DFT results

| formula | space group | system | functional | PBEsol+U+V average voltage for complete sodium deintercalation [V] |
|---|---|---|---|---|
| monoclinic NaVSO₄F₂ | P2₁/c | element: Na | PBEsol+U+V (each end's U and V by linear response) | 5.26 |